crystal & case & method & remark & σ$_{ion}$ (total, electron impact, 50 eV) [Å²] & σ$_{ion}$ (total, electron impact, 70 eV) [Å²] & σ$_{ion}$ (total, electron impact, 100 eV) [Å²] & σ$_{ion}$ (total, electron impact, 200 eV) [Å²] & σ$_{ion}$ (total, electron impact, 500 eV) [Å²] & σ$_{ion}$ (total, electron impact, 1000 eV) [Å²] \\
\hline
gaseous Y(NMe2)3 & name: tris(dimethylamido)yttrium & binary-encounter-Bethe (BEB) theory on G0W0 levels//ωB97X-D3(BJ) & not checked against measurements & 30.8 & 32.3 & 31.2 & 24.5 & 14.3 & 8.60 \\
gaseous CoCp(C2H4)2 & name: (cyclopentadienyl)bis(ethylene)cobalt & binary-encounter-Bethe (BEB) theory on G0W0 levels//ωB97X-D3(BJ) & not checked against measurements & 26.7 & 28.4 & 28.0 & 22.9 & 13.9 & 8.57 \\